{"formula": "unsupported (101) nanosheet comprising 8 cationic layers of orthorhombic Pca21-ZrO2", "case": "polar axis: c, adsorbed H2O: 1 per face, cell area: 37 Å²", "xc": "one-shot HSE06 on r²SCAN+rVV10 orbitals and geometries", "remark": "the same calculation in r2SCAN+rVV10 missed its lab check; includes the effect of the field from its faces' net charge; it may have no barrier to the lower form; only metastable", "ΔE per adsorbed H2O with respect to the clean film (negative when adsorption is favored) [eV]": -1.828}
{"formula": "unsupported (011) nanosheet comprising 8 cationic layers of orthorhombic Pca21-HfO2", "case": "polar axis [001], replacements of 3 O by 2 N, 1 per side per 37 Å² cell", "xc": "LDA on r²SCAN+rVV10 geometries", "remark": "not checked against measurements; includes the effect of the field from its faces' net charge; rough, as the bare film leaves this phase", "substitution energy relative to the bare film per 3 O replaced with 2 N, with NH3 as reactant and H2O as product (negative if favourable) [eV]": 5.160}
{"formula": "substrate-free Hf0.5Zr0.5O2 film 2 cation layers thick, cut parallel to the (001) plane of the tetragonal P42/nmc crystal", "case": "alternating Hf/Zr planes, 2 F substituting for each of 2 O per 26 Å² per side, indexed to a 3.6 × 3.6 × 5.2 Å cell", "xc": "r²SCAN+rVV10", "remark": "not checked against measurements; the film left that phase as it relaxed, and what it became depends on the search; the bare film was held to its symmetry", "reaction energy ΔEr of the pristine film with HF, releasing H2O, per O replaced by 2 F (negative if favourable) [eV]": -2.370}